First-principles data

When a surface O atom (bonded to Zn, and to Si of the adsorbate; accepting 2 H bonds from O; 0.1 Å above the adsorbate-free surface's top heavy atom) beside the adsorbed product of the step O-H* + SiMe3(NMe2) → O-SiMe3* + HNMe2 on hydroxylated wurtzite ZnO(10-10), with 3.0 terminal OH, 3.0 bridging OH and 3.0 H2O per nm² (coverage 0.75 per nm²) is calculated with r2SCAN+rVV10 (remark: the product may have lower forms), the d(O–Zn) is 1.92 Å, the r(O_surf–Si_ads) is 1.65 Å and the shortest H-bond length H···A (accepted from O) is 1.70 Å.
When the bimolecular gas-phase exchange TaH3Cl2 + BH3 → TaH4Cl + BH2Cl is calculated with ωB97X-D3(BJ), the reaction entropy change ΔS at 298 K and a pressure of 1 bar is 20.1 J/(mol K) and the ΔZPVE from reactants to products is -5.3 kJ mol⁻¹.
When the gas-phase ligand exchange PtHCl(CO)2 + AlH3 → PtH2(CO)2 + AlH2Cl is calculated with PBE0-D3(BJ)//ωB97X-D3(BJ) (remark: not checked against measurements), the ΔrH(298 K) is -119.5 kJ mol⁻¹.
We ran HSE06 ΔSCF on r2SCAN+rVV10 geometries on a Cl atom (bonded to Zr of the surface; accepting an H bond from O) of intact adsorbed Si(nPr)Cl3 on hydroxylated m-ZrO2(-111) at a bridging OH coverage of 4.5 nm⁻² (surface coverage 0.75 nm⁻²) (remark: its lab check passed, but had no case like this; partly dissociated, with a bond stretched by over 18%; at best metastable, as a reacted form is lower; a bond of the surface opens) and found that its EB(Cl 2p3/2) (adsorbate-free surface E_vac = 0, calibrated to one experimental line) is 203.17 eV.
We ran rev-vdW-DF2 on the reaction H2O2* → 2 OH* on Ir(111) precovered with 2.9 PF3 per nm² (1.03 nm² cell) and found that its TS bond distance of the cleaving O–O bond is 1.62 Å, its abs(ν_imag) at the TS, rigid slab is 282 1/cm, its Bader charge on the adsorbate in the transition state (net) is -0.06 e and its ZPE correction to the forward barrier is -0.03 eV.
We ran r2SCAN molecular dynamics on a recoiling B atom in BN (hexagonal BN structure, bonded to 3 N, 192-atom cell at 0 K, at r2SCAN+rVV10's lattice, kicked about 3° off [-1010], 3° from pointing at a bonded neighbour, on a line that passes 0.1 Å from the N atom 1.4 Å ahead, one trajectory after a recoil of 39.1 eV) and found that its potential energy increase ΔU with respect to the ideal lattice after 257.62 fs is 13.11 eV.
When an O atom (bonded to 1 In and 2 Ga at 1.83 to 2.19 Å) in In-Ga-O in the amorphous phase (In:Ga at. ratio 1:5) (quenched sample no. 5, free of defects) is calculated with LAK on r2SCAN geometries (remark: such values missed their lab check; a learned potential made the glass), the oxygen-17 quadrupolar coupling C_Q is 4.92 MHz.
When an O atom (bonded to H and C; donating an H bond to O) of intact adsorbed HCOOH on monoclinic HfO2 with a fluorinated (001) face carrying bridging fluorine at an areal density of 7.6 nm⁻² (surface coverage 0.95 nm⁻²) is calculated with PBEsol ΔSCF on r2SCAN+rVV10 geometries (remark: not checked against measurements; one of several forms of this termination; the surface is metastable, as it has a lower form), the change in oxygen 1s binding energy from that of oxygen bonded to hydrogen and carbon in HCOOH vapor is -1.48 eV.
We ran optB88-vdW//rev-vdW-DF2 on the Ni(CH2CHCH2)2* → Ni(CH2CHCH2)(CH2CCH2)* + H* step on Si-terminated NiSi2(111) at a CH3 precoverage of 5.2 nm⁻² (in-plane cell area 1.15 nm²) (remark: the same calculation in rev-vdW-DF2 missed its lab check on clean surfaces' barriers; the surface itself rearranges; it binds differently on the clean surface) and found that its ΔΔE_TS (covered − clean, each vs. gas phase) is 1.49 eV.
We ran r2SCAN+rVV10 on r2SCAN geometries on cleavage through a sheet of Ni on Rh sites in the (111) plane of rhodium metal [Fm-3m, #225] (4.0 Ni atoms/nm² (1 per 4 primitive surface cells), charge-neutral supercell, cleaved between atomic layers 2.19 Å apart) (remark: not checked against measurements; r2SCAN probably overstates the clean faces' magnetism) and found that its change in the work of rigid separation from the pure host value, per nickel atom is -0.19 eV, its σ_max of the rigid traction–separation curve (estimated at the r²SCAN peak position) is 35.9 GPa and its relative change in peak traction compared with the pure crystal, estimated at the r2SCAN peak opening is -3.2 %.
We ran HSE06-D3(BJ) on the band of the Si-O stretch of O bonded to Hf and Si (mixed with the symmetric Hf-O stretch of O bonded to Hf and Si; motion of the slab's own bonds; the higher in wavenumber of 2 such; one mode per cell) at the reacting site before the step (O)2HfCl2* + H2O → (O)2HfCl(OH)* + HCl (earlier: HfCl4 binds at O-H and loses Cl as HCl, then the grafted group loses Cl as HCl to another O-H) on a-SiO2 (4.1 OH/nm²) (in-plane cell area of 1.5 nm²) (remark: such values missed their lab check in r2SCAN+rVV10; one small patch, and a learned potential made the glass) and found that its harmonic frequency is 1130 1/cm.
We ran rev-vdW-DF2//r2SCAN+rVV10 on the etch step (*Si)2(*SiF)SiF + Cl(g) → (*Si)2SiClF + *SiF• (Cl• breaking the Si-Si dimer bond) on Si(100)-(2×1), with one F on each dimer atom (1.18 nm² cell) (remark: not checked against measurements; without the halogen atom's spin-orbit coupling) and found that its energy of reaction, separated reactants to product is -2.22 eV.
We ran r2SCAN+rVV10 on the reaction Zn-O + NH3 → Zn-NH2 + H-O of one molecule with one Zn-O bond in InGaZnO4 in the amorphous state (product, at a typical 2.01 Å Zn–O bond, attacked Zn bonded to 4 O, leaving O to 2 Zn and 2 In at 107°, 118° and 127° to the bond) (remark: a learned potential made the glass; other bonds change too; the molecule falls apart with next to no barrier) and found that its distance of the departing oxygen atom from the attacked zinc atom is 3.19 Å, its interatomic distance from the attacked Zn center to the N of the reacting molecule is 2.06 Å, its d(N_molecule–H_transferred) is 2.67 Å and its r(leaving O···transferred H) is 0.99 Å.
When the reaction SiCl4(g) → SiCl3* + Cl* (dissociative adsorption) at the two atoms of one dimer (bare Si and bare Si) on 3C-SiC(001)-2×1 with H on all other surface sites (A = 1.52 nm² per surface cell) is calculated with r2SCAN+rVV10, the ΔZPE‡ (transition state minus adsorbed state) is 0.00 eV, the ΔE_ZPE of the TS with respect to the separated reactants is 0.02 eV, the ΔE_ZPE of adsorption, prior to reaction is 0.02 eV and the ZPE(product) − ZPE(separated reactants) is 0.06 eV.
When a Zn atom (bonded to 4 O; 3.03 Å from the defect) at interstitial H (charge +1; as a hydroxyl; nearest metals Zn at 2.5 Å, Zn at 2.5 Å, Zn at 2.6 Å, Zn at 2.8 Å and Zn at 2.9 Å) in amorphous Ga-Zn oxide (Ga:Zn = 1:5) is calculated with r²SCAN (remark: not checked against measurements; a learned potential made the glass; includes a lasting rearrangement of the glass; without the cell's charged background, about 0.2 eV higher per unit of positive charge; with the core hole its sign may differ), the initial-state Zn 1s core-level shift (CLS) from the mean Zn binding energy in the defect-free film is -0.21 eV and the initial-state ΔBE(Zn 1s) vs. the same atom without the defect is -0.23 eV.
We ran HSE on a Si dangling bond (backed by three O) with added S near the interface of SiO2 on Si0.75Ge0.25(001) strained to Si (3.6 Å into the a-SiO2 from interface 2) (remark: one site in one model; the site was built around H, so may be tight; a lower structure may be missing; not checked against measurements) and found that its E_bind of S (isolated-atom reference, positive = stable against loss of the atom), same charge 0 with and without the atom is 3.75 eV, its E_bind of S (isolated-atom reference, positive = stable against loss of the atom), same charge -1 with and without the atom is 5.33 eV, its binding energy (BE) relative to gas-phase atomic S (EF − E_VBM = 0 in Si0.75Ge0.25, positive means bound) is 3.75 eV, its BE w.r.t. free S atom (positive = bound, midgap EF in Si0.75Ge0.25) is 4.19 eV and its energy cost of removing the bound S as a free atom with EF at the conduction band edge of Si0.75Ge0.25 is 4.64 eV.
We ran ωB97M-V//r2SCAN+rVV10 on C2H4/GaN(0001) with NH2 and NH3 on the top-layer Ga atoms in a 3:1 ratio (0.95 intact molecules per nm²) (remark: not checked against measurements; the slab has an unscreened polarization field) and found that its ΔE_ads (negative means binding) is -0.25 eV.
When a Re_Ga center in β-gallium(III) oxide (6-fold O-coordinated Ga site, mean distance 2.00 Å, total magnetic moment 0 μB for q = +4 and 1 μB for q = +3, metastable configuration for q = +4) is calculated with DD-r2SCAN (remark: the carrier changes its orbital on the way; from an extrapolated curve; such barriers missed their lab check, and real ones can be far lower), the ΔEb for electron capture, q = +4 (classical, from potential energy curves along the configuration coordinate) is 2.35 eV.
When BAs [F-43m] (in compression along [110], other stresses relaxed) is calculated with GGA-PBEsol (remark: not checked against measurements), the ideal strength in compression (first peak of true stress vs. strain) is 68.9 GPa and the compressive engineering strain at peak stress is 18 %.
We ran r2SCAN + transition-state theory with a kT/h prefactor on an O vacancy near the interface of amorphous ZrO2 on amorphous Al2O3 (0.6 Å into the amorphous ZrO2 from interface 1, total charge +2, reaction: H in the O vacancy + H on a nearby anion → the vacancy + H2) (remark: one path at one site in one model; the products have a lower arrangement; not checked against measurements) and found that its decadic logarithm of the ZPVE-corrected rate constant of the reverse reaction in s⁻¹ at 125 °C is -1.5 and its decadic logarithm of the ZPVE-corrected rate constant of the reverse reaction in s⁻¹ at 400 °C is 4.6.
We ran r2SCAN on HSE06 geometries on the N_i–Zr_Al complex in aluminum nitride (charge -1, spin 1/2, about C1 symmetry, nucleus: Zr with 5 N at 2.04 to 2.13 Å, part of the defect, 2.04 Å from the atom with the most spin) (remark: this charge is never the stable one; the isotropic part lacks core polarization; in a test radical the isotropic part was over 25% off the all-electron value) and found that its axial hyperfine parameter b of ⁹¹Zr (defined by A∥ = a + 2b) is 1.34 MHz.
When Si migration by the vacancy mechanism in RuTi [Pm-3m] (on Ru's site, paired with a vacancy of Ru) is calculated with optB86b-vdW on r2SCAN geometries (remark: not checked against measurements; a structure wasn't relaxed in its final electronic state; an upper bound; activation energies built on it missed their lab check), the barrier to long-range 3D migration is 3.91 eV and the energy of the highest solute–vacancy exchange transition state above the lowest-energy solute–vacancy pair is 2.09 eV.
We ran PBEsol ΔSCF on r2SCAN+rVV10 geometries on a C atom (bonded to 3 H and C; one of 8 alike) of intact adsorbed Hf(NEt2)4 on Ru(0001) with a quarter monolayer of atomic oxygen adsorbed at hcp hollows in a (2×2) arrangement (surface coverage 0.57 nm⁻²) (remark: its lab check passed, but had no case like this; the hole is probably overscreened in this small cell; a charge-transfer final state, so the main line may lie higher) and found that its C 1s binding energy (referenced to the Fermi level, calibrated to one measured line) is 285.04 eV.
We ran HISS on an H interstitial near the interface of pseudomorphic Al0.25Ga0.75As with GaAs(001) (2.8 Å into the Al0.25Ga0.75As from interface 1, bonded to 1 As + 1 Ga at charge +1, bonded to 1 Al at charge -1) (remark: one site in one model; a metastable level in HSE06; its depth differs with its charge; the same calculation in HSE06 missed its lab check) and found that its Et − Ev (+1/0), GaAs is 1.40 eV.
We ran r²SCAN on scandium trialuminide [Pm-3m, #221] (L12 phase, uniaxially strained perpendicular to the (111) planes, in-plane lattice constrained) and found that its small-strain longitudinal modulus is 211 GPa.
We ran r2SCAN+rVV10 on the etch step (*Ge)2GeF2 + HF(g) + HF(g) → (*Ge)GeF3 + *GeH + HF(g) (HF breaking the Ge-Ge back bond, with a second HF as the proton's relay; once the site has reacted with 1 HF) on Ge(100)-(2×1), with one H on each dimer atom (1.28 nm² cell) and found that its product Ge-F bond length (new bond) is 1.75 Å and its product Ge-H bond length (new bond) is 1.55 Å.
We ran r2SCAN+rVV10 on the reaction O-H* + O-Ti(OiPr)3* → (O)2Ti(OiPr)2* + iPrOH (later ligand exchange; following O-H* + Ti(OiPr)4 → O-Ti(OiPr)3* + iPrOH; the grafted Ti is bonded to two O and one OH of the surface) on amorphous Ta2O5 surface with an OH density of 4.7 nm⁻² (A = 1.27 nm² per surface cell) (remark: this method missed its lab check on barriers; one patch of a glass that a learned potential made) and found that its activation barrier from the start of the path is 0.19 eV and its reverse reaction barrier relative to the adsorbed product state is 0.14 eV.
When a single interstitial Rh atom in a-LaAlO3 (q = +2, midgap Fermi level, mean over the most stable site in each supercell) is calculated with DD-PBE0 on r2SCAN geometries (remark: not checked against measurements; a learned potential made the glass), the solution energy (atomic Rh reference) is -2.77 eV.
When a bilayer of GaSe-type Ga2SSe (Se-Ga-Ga-S from the bottom) on GaS in AbbA BccB stacking (site letters run upward, cations lowercase and anions uppercase, layers constrained to equal in-plane lattice constants) is calculated with DFT-LDA (remark: not checked against measurements), the VBM energy with the top-side vacuum level set to zero is -6.111 eV and the vacuum-aligned CBM (top-side vacuum reference) is -4.305 eV.
We ran PBEsol ΔSCF on r2SCAN geometries on Y on Ge's site in α-quartz GeO2 [P3121] (charge -1, atom: Ge with 4 O at 1.70 to 1.78 Å, 3.4 Å from the defect) (remark: such values missed their lab check) and found that its ΔEB(Ge 2p) relative to the perfect crystal is -1.06 eV.
When the band of the symmetric Mo-C stretch of CH2 bonded to C and three Mo (mixed with the skeletal bend at CH2 bonded to C and three Mo; skeletal bend at Mo bonded to C and 10 Mo; one mode per cell) at the reacting site before the step Et* → CH2=CH2* + H* (earlier: Et is adsorbed alone) on adsorbate-free Mo(110) (in-plane cell area of 1.1 nm²) is calculated with rev-vdW-DF2 (remark: not checked against measurements), the infrared intensity per cell for polarization perpendicular to the surface is 0.0 km/mol.
When the reaction N-ZrCl2(NH2)* + NH3 → N-ZrCl(NH2)2* + HCl (co-reactant's ligand exchange; following N-H* + ZrCl4 → N-ZrCl3* + HCl and then N-ZrCl3* + NH3 → N-ZrCl2(NH2)* + HCl; the grafted Zr is bonded to one N and three NH2 of the surface) on β-Si3N4(0001) with respective NH2 and NH surface densities of 6.0 and 6.0 nm⁻² (in-plane supercell area of 1.50 nm²) is calculated with HSE06-D3(BJ)//r2SCAN+rVV10 (remark: not checked against measurements), the reactant adsorption energy (negative if bound) is -0.49 eV, the E_rxn (non-interacting reactants to non-interacting products) is 1.38 eV, the energy of the adsorbed products relative to the separated reactants, prior to desorption is -0.42 eV and the energy required to desorb the gaseous product is 1.80 eV.